Pt3Rh3IrFe2 (space group #8) was studied in DFT-HSE06 (remark: not the ground state), where its average DOS within approximately ±0.4 eV of the Fermi level equals 0.605 states/eV per atom, its spin polarisation in the vicinity of the Fermi level equals -8.92 % and its maximum local spin moment equals 3.689 μB. Within DFT-r2SCAN, neutral Li(i) in SnSi5 (space group #36) (36-atom supercell) is found to have a maximum host-atom displacement of 0.032 Å. Within r2SCAN+rVV10, ZrAg3NaSe4 (space group #215) is found to have a theoretical VBM–CBM gap of 1.54 eV. Within DFT-HSE06, ordered W0.625Mo0.375 (space group #123) (remark: doubtful) is found to have an average DOS within approximately ±0.2 eV of the Fermi level of 0.387 states/eV per atom. Within DFT-PBEsol, Li(Cu) (site 2 of 2) in Cu3Ag5 (space group #25) (1/12 substitution) is found to have an average DOS within approximately ±0.4 eV of the Fermi level of 0.277 states/eV per atom. Neutral V(N) in Zr4Mg2CN (space group #164) (32-atom cell, chemical potentials of the pure elements) was studied in DFT (LDA) (remark: doubtful: it includes the strain energy of another functional's geometry), where its formation energy equals 4.89 eV. Within DFT-PBEsol, a tetragonal chromium monoboride(100) slab (5.8-Å-thick slab) is found to have a surface formation energy of 4.48 J/m^2. InSbTe2 (space group #11) was studied in BEEF-vdW, where its formation energy equals -0.16 eV/atom.